When an In atom (bonded to 6 O; 3.49 Å from the defect) at an O vacancy holding one H (charge +1; as H on metal; the missing O was bonded to 1 In, 1 Ga and 2 Zn; nearest metals Ga at 1.9 Å, In at 2.3 Å, Zn at 2.6 Å, Zn at 3.1 Å and In at 3.6 Å) in amorphous InGaZnO₄ is calculated with LAK on r²SCAN geometries (remark: such values missed their lab check, which had only other elements; a learned potential made the glass; includes a lasting rearrangement of the glass), the quadrupole coupling C_Q of ¹¹⁵In is -174 MHz.